compound, case, functional, remark, thermochemical onset at 0 K [eV]
the gas-phase dissociative electron attachment e⁻ + Mo(EtCp)(CO)2 → Mo(CO)2 + EtCp⁻, -, B2GP-PLYP-D3(BJ)//ωB97X-D3(BJ), not checked against measurements; a ground state's spin is unsure, 2.93
the gas-phase dissociative electron attachment e⁻ + ZnH(OEt) → ZnH + OEt⁻, -, ωB97M-V//ωB97X-D3(BJ), not checked against measurements, 2.11
the gas-phase dissociative electron attachment e⁻ + SiHFI → SiFI + H⁻, -, PBE0-D3(BJ)//ωB97X-D3(BJ), not checked against measurements, 1.43
gas-phase dissociative attachment (e + Al(CF3)Cl → CF3 + AlCl⁻), -, PBE0-D3(BJ)//ωB97X-D3(BJ), not checked against measurements, 1.02
gas-phase dissociative ionization e⁻ + ZnF(acac) → Zn(acac) + F⁺ + 2 e⁻, acac: acetylacetonato, B2GP-PLYP-D3(BJ)//ωB97X-D3(BJ), not checked against measurements, 22.66
the gas-phase dissociative ionization e⁻ + NbF5(C2H4) → NbF4(C2H4) + F⁺ + 2 e⁻, -, B2GP-PLYP-D3(BJ)//ωB97X-D3(BJ), not checked against measurements, 22.58
dissociative ionization of gas-phase CoH(CO)3 by electron impact to give Co(CO)3⁺ + H + 2e⁻, -, ωB97M-V//ωB97X-D3(BJ), "not checked against measurements; unsure, as CCSD(T) disagrees", 9.08
dissociation of an isolated RuOCl2 molecule into RuOCl and Cl⁻ upon capture of a free electron, -, B2GP-PLYP-D3(BJ)//ωB97X-D3(BJ), not checked against measurements; a ground state's spin is unsure, 0.24
gas-phase electron-impact dissociative ionization e + Ir(CO)(PF3) → Ir(PF3)⁺ + CO + 2e, -, r²SCAN-D4//ωB97X-D3(BJ), not checked against measurements, 10.56
the gas-phase dissociative ionization e⁻ + BH2(OiPr) → BH(OiPr)⁺ + H + 2 e⁻, -, PBE0-D3(BJ)//ωB97X-D3(BJ), not checked against measurements, 10.35
the gas-phase dissociative ionization e⁻ + W(iPr)Cl5 → W(iPr)Cl4 + Cl⁺ + 2 e⁻, -, ωB97M-V//ωB97X-D3(BJ), not checked against measurements, 14.75
the gas-phase dissociative ionization e⁻ + (SiF3)2O → SiF3O⁺ + SiF3 + 2 e⁻, parent molecule: hexafluorodisiloxane, r²SCAN-D4//ωB97X-D3(BJ), not checked against measurements, 18.76
gas-phase dissociative electron attachment e⁻ + TeCl(OiPr) → Te(OiPr) + Cl⁻, -, r²SCAN-D4//ωB97X-D3(BJ), not checked against measurements, -0.82
gas-phase DEA channel BH2(CH=CH2) + e⁻ → BH2⁻ + C2H3, -, ωB97M-V//ωB97X-D3(BJ), not checked against measurements; a ground state's spin is unsure, 4.80
gas-phase dissociative ionization e⁻ + Si(NEt2) → Si + NEt2⁺ (rearranged) + 2 e⁻, -, PBE0-D3(BJ)//ωB97X-D3(BJ), not checked against measurements, 8.98
gas-phase dissociative electron attachment e⁻ + Ir(acac)(CO) → Ir(acac)⁻ + CO, acac: acetylacetonato, ωB97M-V//ωB97X-D3(BJ), not checked against measurements; far from the other functionals; a ground state's spin is unsure, 2.18